| crystal | case | functional | remark | mean net Bader charge of Sb [e] | mean net Bader charge of Hf [e] | mean net Bader charge of Zr [e] | mean net Bader charge of O [e] |
|---|---|---|---|---|---|---|---|
| antipolar Pbca-Hf₀.₅Zr₀.₅O₂ with 6.25% of the host cations replaced by antimony and 1.56% of the oxygen sites left vacant to compensate | 0 GPa, Hf₁₅Zr₁₅Sb₂O₆₃ quasirandom supercell, single configuration | r²SCAN+rVV10 | - | 2.03 | 2.73 | 2.69 | -1.35 |
| antipolar Pbca-Hf₀.₅Zr₀.₅O₂ with 18.8% of the host cations replaced by antimony and 4.69% of the oxygen sites left vacant to compensate | 0 GPa, Hf₁₃Zr₁₃Sb₆O₆₁ quasirandom supercell, single configuration | r²SCAN+rVV10 | the antipolar phase is strongly distorted | 1.99 | 2.72 | 2.68 | -1.35 |